formula & system & functional & result \\
\hline
polar orthorhombic (space group No. 29) ZrO2 with Ge on 3.12% of cation sites and uncompensated V_O on 1.56% of the O sublattice & 0 GPa, Zr31GeO63 quasirandom supercell, single configuration & r²SCAN+rVV10 & mean Z* of Ge 3.02 e; mean Z* of Zr 5.38 e; mean Z* of O -2.69 e \\
monoclinic (P21/c) Hf0.5Zr0.5O2 with Ge on 6.25% of the cation sites & clamped to the polar phase's (001) plane at -3% biaxial strain, in its own lowest orientation, one quasi-random Hf15Zr15Ge2O64 cell & r²SCAN+rVV10 & mean Z* of Ge 4.46 e; mean Z* of Hf 5.16 e; mean Z* of Zr 5.27 e; mean Z* of O -2.58 e \\
Ge-doped polar orthorhombic Hf0.5Zr0.5O2 (Pca2₁) with Ge on 6.25% of cation sites & 0 GPa, Hf15Zr15Ge2O64 quasirandom supercell, single configuration & r²SCAN+rVV10 & mean Z* of Ge 4.43 e; mean Z* of Hf 5.24 e; mean Z* of Zr 5.31 e; mean Z* of O -2.61 e \\
polar orthorhombic (space group No. 29) ZrO2 with Ge on 6.25% of cation sites and uncompensated V_O on 1.56% of the O sublattice & 0 GPa, Zr30Ge2O63 quasirandom supercell, single configuration & r²SCAN+rVV10 & mean Z* of Ge 3.63 e; mean Z* of Zr 5.37 e; mean Z* of O -2.67 e \\